| Formula | Symmetry | System | Method | Remark | Result |
|---|---|---|---|---|---|
| Cu(P(CH3)3)Cp adsorbed on Al/Cu-terminated θ-CuAl2(101) | - | - | r2SCAN+rVV10//rev-vdW-DF2 | the same calculation in rev-vdW-DF2 missed its lab check; a bond is so stretched that an adsorbate may be little more than its pieces; some starts fell apart, so it may be short-lived | formation energy (against Cu(P(CH3)3)Cp(g)) -1.92 eV; formation energy (against Cu(s), CH4(g), PH3(g) and H2(g)) 6.66 eV |
| OH on Mo(321) in the presence of preadsorbed Cp (2.4 × 10¹⁴ cm⁻²) | - | lateral cell area: 1.67 nm² | r2SCAN+rVV10//rev-vdW-DF2 | the same calculation in rev-vdW-DF2 missed its lab check on clean surfaces; the layer rearranges into a lower form than its reference | formation energy (against H2O(g) and H2(g)) -1.79 eV |
| SiH$_3$ adsorbed on the Rh(211) surface with 1.7 preadsorbed acetylacetonate ligands per nm² | - | 1.78 nm² cell, acac: acetylacetonate | rev-vdW-DF2 | this method missed its lab check on clean surfaces; an adsorbed state may be short-lived | formation energy (against SiH4(g) and H2(g)) -2.39 eV |
| incoming N atom adsorbed on Ir(111) with 2.9 PF$_3$ per nm² already on the surface | - | lateral cell area: 1.03 nm² | RPBE//rev-vdW-DF2 | the same calculation in rev-vdW-DF2 missed its lab check on clean surfaces | formation energy (against NH3(g) and H2(g)) 0.94 eV; change in adsorption energy from the clean surface (positive if weaker) 0.04 eV |
| Al(CH$_3$CH(CH$_2$)CH$_3$)3Cl adsorbed on the Al/Ru-terminated RuAl(110) surface | - | - | r2SCAN+rVV10//rev-vdW-DF2 | the same calculation in rev-vdW-DF2 missed its lab check; the slab's lower magnetic state isn't used | formation energy (against Al(s), CH4(g), HCl(g) and H2(g)) 5.25 eV |
| Mo(PF$_3$)$_2$ on the Mo/Si-terminated (110) surface of tetragonal MoSi$_2$ | - | - | optB88-vdW//rev-vdW-DF2 | the same calculation in rev-vdW-DF2 missed its lab check; a ligand is bound by another atom than usual | formation energy (against Mo(s), HF(g), PH3(g) and H2(g)) -4.59 eV |
| V_As near the interface of coherently strained Al$_{0.25}$Ga$_{0.75}$As on GaAs(001) | - | 7.8 Å into the Al0.25Ga0.75As from interface 2, at a site bonded to 1 Al + 3 Ga, Fermi level at the VBM of GaAs, against grey As | r2SCAN | one site in one model; not checked against measurements | formation energy (charge +3) 4.13 eV; formation energy (charge +2) 3.90 eV; formation energy (charge +1) 3.43 eV; formation energy (charge 0) 3.83 eV; formation energy (charge -1) 4.24 eV |
| interstitially incorporated O$_2$ molecule in amorphous indium-gallium oxide (In:Ga molar ratio of 1:5) | - | for E$_F$ at the CB minimum and a reservoir of O$_2$ gas, at the edge of a void where it settles at charge 0 as triplet O$_2$ with a 2.55 Å O–In bond, the remaining O having zero metal coordination | r2SCAN | a learned potential made the glass; not checked against measurements, and a related check on crystals missed; without dispersion; one site in one model; includes a lasting rearrangement of the glass | formation energy (charge 0) 1.10 eV |
| COOH on the Al-terminated (110) surface of D0₂₃ ZrAl$_3$ | - | - | optB88-vdW//rev-vdW-DF2 | the same calculation in rev-vdW-DF2 missed its lab check | formation energy (against H2O(g), CH4(g) and H2(g)) 0.68 eV |
| interstitial Cl in non-crystalline InGaZnO$_4$ | - | site where it sits as a chloride ion in charge state -1, Cl bonded to two Zn atoms at 2.42 and 2.45 Å, E$_F$ at the CBM, relative to ½Cl$_2$ | HSE06 | a learned potential made the glass; not checked against measurements; one site in one model; includes a lasting rearrangement of the glass | formation energy (charge -1) -0.87 eV |
| Hf substituting for Al near the a-HfO$_2$/a-Al$_2$O$_3$ interface | - | 2.1 Å into the amorphous Al2O3 from interface 1, at a site bonded to 5 O, Fermi level at the VBM of amorphous HfO2, against hcp Hf and fcc Al | HISS | one site in one model; a hybrid's energy for a metal is a doubtful reference; not checked against measurements | formation energy (charge +1) -5.06 eV; formation energy (charge 0) 1.00 eV |
| AuAl$_2$ | No. 225 | neutral Al vacancy, rich limits from the elemental reference phases or the onset of spontaneous vacancy formation, neglecting secondary compound phases | PBEsol on r2SCAN geometries | not checked against measurements | formation energy (Au-rich) 1.24 eV; formation energy (Al-rich) 1.92 eV |
| atomic H adsorbed on Ni-terminated δ-Ni2Si(100) (axes b < a < c) precovered with 7.6 CH3 per nm² | - | 1.05 nm² cell | rev-vdW-DF2 | this method missed its lab check on clean surfaces; the search may have missed a lower arrangement of the layer | formation energy (against H2(g)) -0.05 eV; change in adsorption energy from the clean surface (positive if weaker) 0.22 eV |
| Hf(NH2)Cp2 adsorbed on Hf/N-terminated HfN(100) | - | - | optB88-vdW//rev-vdW-DF2 | the same calculation in rev-vdW-DF2 missed its lab check | formation energy (against Hf(s), CH4(g), NH3(g) and H2(g)) 6.99 eV |
| SiH2CH3 adsorbed on Si-terminated C54-TiSi2(111) precovered with 5.9 I per nm² | - | 1.36 nm² cell | optB88-vdW//rev-vdW-DF2 | the same calculation in rev-vdW-DF2 missed its lab check on clean surfaces; the surface itself rearranges; the layer has a lower arrangement that the search missed | formation energy (against CH4(g), SiH4(g) and H2(g)) 0.02 eV; change in adsorption energy from the clean surface (positive if weaker) 0.27 eV |
| Rh(CH$_2$CHCH$_2$) on the Si-terminated RhSi(011) surface (MnP type, axes b < a < c) with a precoverage of 15.2 Si per nm² | - | lateral cell area: 1.58 nm² | r2SCAN+rVV10//rev-vdW-DF2 | the same calculation in rev-vdW-DF2 missed its lab check on clean surfaces | formation energy (against Rh(s), CH4(g) and H2(g)) 1.44 eV; change in adsorption energy from the clean surface (positive if weaker) -0.85 eV |
| oxygen vacancy near the HfO$_2$/GaN(0001) interface | - | HfO$_2$/GaN interface #1 (Ga-polar, (0001)), 3.0 Å on the amorphous HfO$_2$ side, bonded to 3 Hf, E$_F$ at the valence-band top of GaN, O$_2$ molecules as reference | HSE06 | one site in one model; includes a wider rearrangement of the stack; the defect moves or rebonds away from this site; not checked against measurements | formation energy (charge +1) 1.93 eV |
| O* on Ru(0001) with 5.9 pre-adsorbed Cl* per nm² | - | lateral cell area: 1.02 nm² | RPBE//rev-vdW-DF2 | the same calculation in rev-vdW-DF2 missed its lab check on clean surfaces | formation energy (against H2O(g) and H2(g)) 0.30 eV; change in adsorption energy from the clean surface (positive if weaker) 0.48 eV |
| a C vacancy near the interface of Al2O3 on 4H-SiC(0001) | - | 1.4 Å into the 4H-SiC from interface 1, the Si face, (0001), of 4H-SiC against Al2O3, at a site bonded to 4 Si, Fermi level at the VBM of 4H-SiC, against graphite | HSE06 | one site in one model; not checked against measurements | formation energy (charge 0) 4.45 eV; formation energy (charge -1) 7.58 eV; formation energy (charge -2) 10.30 eV |
| vacant Ge site near the interface between a SiO$_2$ layer and the underlying Si$_{0.5}$Ge$_{0.5}$(001) held at the in-plane lattice constant of Si | - | 4.9 Å inside the Si$_{0.5}$Ge$_{0.5}$ at interface 1, a site bonded to 2 Ge and 2 Si, Fermi level at Si$_{0.5}$Ge$_{0.5}$ VBM, with Ge as reservoir | r2SCAN | one site in one model; not checked against measurements | formation energy (charge +1) 3.84 eV; formation energy (charge 0) 3.33 eV; formation energy (charge -1) 3.20 eV |
| interstitial O near the interface of monoclinic HfO2(001) on amorphous SiO2 | - | 0.1 Å into the amorphous SiO2 from interface 2, bonded to 2 Si at charge 0, bonded to 2 Si at charge -2, Fermi level at the VBM of monoclinic HfO2, against O2 molecules | r2SCAN | one site in one model; the defect moves or rebonds away from this site; not checked against measurements | formation energy (charge 0) 1.51 eV |
| C interstitial near the nitrided SiO$_2$/4H-SiC interface on the polar (0001) and (000-1) faces | - | 1.2 Å into the amorphous SiO2 from interface 1, the Si face, (0001), of 4H-SiC against nitrided SiO2, bonded to 1 C + 1 H at charge +2, bonded to 1 C + 1 H + 2 Si at charge -2, Fermi level at the VBM of 4H-SiC, against graphite | HISS | one site in one model; the defect moves or rebonds away from this site; not converged with the cell's size; not checked against measurements | formation energy (charge +2) -1.58 eV |
| substitutional nitrogen impurity (N_O) in amorphous In-Ga-Zn-O of composition In:Ga:Zn = 3:1:2 | - | Fermi level at E$_c$, reference states 1/2 N$_2$ and 1/2 O$_2$, first shell of the O site before defect formation: Zn 1.93 Å, In 2.17 Å, Zn 2.22 Å, In 2.26 Å | DD-PBE0 | a learned potential made the glass; not checked against measurements, and a related check on crystals missed; one site in one model; includes a lasting rearrangement of the glass | formation energy (charge +1) 5.58 eV |
| single water molecule introduced into a-Ga$_2$O$_3$ (remaining whole or reacting to form two -OH groups) | - | average over sites bordering voids, Fermi level at the conduction band minimum, vs water vapour | DD-PBE0 | a learned potential made the glass; not checked against measurements, and a related check on crystals missed; without dispersion | formation energy (charge 0, as two hydroxyls) -0.84 eV; formation energy (charge 0, as a whole molecule) -0.37 eV |
| Ta adatom on SiCl-precovered, Si-terminated TaSi$_2$(10-12) (2.6 SiCl per nm²) | - | lateral cell area: 1.53 nm² | r2SCAN+rVV10//rev-vdW-DF2 | the same calculation in rev-vdW-DF2 missed its lab check on clean surfaces | formation energy (against Ta(s)) 0.51 eV; change in adsorption energy from the clean surface (positive if weaker) -0.36 eV |
| atomic O adsorbed on Al/Co-terminated CoAl(110) precovered with 6.6 AlCl per nm² | - | 0.91 nm² cell | r2SCAN+rVV10//rev-vdW-DF2 | the same calculation in rev-vdW-DF2 missed its lab check on clean surfaces; the slab's lower magnetic state isn't used | formation energy (against H2O(g) and H2(g)) -0.72 eV; change in adsorption energy from the clean surface (positive if weaker) 0.11 eV |
| interstitial O near the interface of amorphous HfO2 on monolayer WS2 | - | 0.1 Å into the monolayer WS2 from interface 1, bonded to 1 S at charge 0, bonded to 1 H + 1 Hf at charge -2, Fermi level at the VBM of monolayer WS2, against O2 molecules | r2SCAN+rVV10 | one site in one model; the defect moves or rebonds away from this site; not checked against measurements | formation energy (charge -2) 0.77 eV |
| V_O near the a-Y$_2$O$_3$/a-SiO$_2$ interface | - | mixed Si/Y coordination (1 Si, 3 Y), 0.7 Å inside a-Y$_2$O$_3$ from interface 1, E$_F$ at the top of the a-Y$_2$O$_3$ valence band, μ set by molecular O$_2$ | HSE06 | one site in one model; not checked against measurements | formation energy (charge 0) 5.96 eV |
| F_O defect in a-Ga-Zn-O (Ga/Zn = 1/1) | - | averaged over 3 sites with the defect anion coordinated by 1 Ga and 2 Zn, E$_F$ at the CBM, referenced to ½F$_2$ and ½O$_2$ | HSE06 | a learned potential made the glass; not checked against measurements; some of its traps are shallow in r2SCAN, and may ionise in a larger cell | formation energy (charge -1) 0.11 eV |
| interstitial H near the interface of Si$_3$N$_4$ on the polar faces of GaN | - | at 2.7 Å from interface 1 into amorphous Si$_3$N$_4$ (GaN (0001), Ga face, against Si$_3$N$_4$), q = +2: bonded to 1 N, q = -1: bonded to 1 Si, E$_F$ at the VBM of GaN, relative to the isolated H$_2$ molecule | HSE06 | one site in one model; the defect moves or rebonds away from this site; not checked against measurements | formation energy (charge +2) -2.39 eV; formation energy (charge +1) -2.54 eV |
| atomic H on NbSi$_2$(10-12), Si termination, precovered by 13.7 Si per nm² | - | lateral cell area: 1.53 nm² | RPBE//rev-vdW-DF2 | the same calculation in rev-vdW-DF2 missed its lab check on clean surfaces; the layer has a lower arrangement that the search missed | formation energy (against H2(g)) -0.35 eV; change in adsorption energy from the clean surface (positive if weaker) -0.03 eV |
| vacant O site in amorphous In–Y oxide (In:Y = 5:1) | - | mean over 6 O sites surrounded by 3 In, E$_F$ at the conduction-band minimum, referenced to ½O$_2$ | HSE06 | a learned potential made the glass; not checked against measurements | formation energy (charge +2) 2.93 eV |